Simulation summary

Formula & Symmetry & Method & ħω_p [eV] & Root-mean-square Fermi velocity [×10⁵ m/s] & Electrical resistivity times electron MFP [×10⁻¹⁶ Ω m²] & Minimum plasma frequency [eV] & Highest plasma frequency ωp in any direction [eV] & Resistivity–mean free path product along the best axis [×10⁻¹⁶ Ω m²] \\
\hline
Ca₇Mg₃ & C2/m, No. 12 & r2SCAN & 3.26 & 3.58 & 18.4 & 2.89 & 3.48 & 16.7 \\
Pt₅RhZn₆ & P2/m, No. 10 & r2SCAN & 6.71 & 10.0 & 11.4 & 5.86 & 8.01 & 8.23 \\
GeRh₄Sb₃Sr₂ & P4̄m2, No. 115 & r2SCAN & 3.93 & 4.58 & 15.3 & 2.88 & 4.37 & 12.0 \\
Co₄Ir & Imma, No. 74 & r2SCAN & 4.67 & 3.90 & 11.2 & 4.57 & 4.81 & 10.2 \\
Bi₂RhTi₆ & P6̄2m, No. 189 & r2SCAN & 1.51 & 2.03 & 48.2 & 1.17 & 2.02 & 28.8 \\
VW2Al & Ama2 & r2SCAN & 2.05 & 2.46 & 31.0 & 1.96 & 2.13 & 29.4 \\
Ca3Ag2Au & Cmmm & r2SCAN & 6.03 & 6.73 & 10.2 & 5.82 & 6.28 & 9.68 \\
ScNi2Si2 & I4/mmm & r2SCAN & 5.06 & 4.45 & 9.16 & 4.42 & 6.16 & 6.61 \\